crystal & space group & functional & result \\
\hline
orthorhombic ruthenium cobalt nickel silicide RuCoNiSi$_6$ & Imm2, #44 & MACE-MPA-0 (machine-learned potential) & lowest zone-centre optic mode frequency (negative when imaginary) 94.81 cm-1 \\
Hf2PdP & Cmcm & BEEF-vdW & electronic DOS in a window of about ±0.2 eV centered on the Fermi energy 0.624 states/eV per atom \\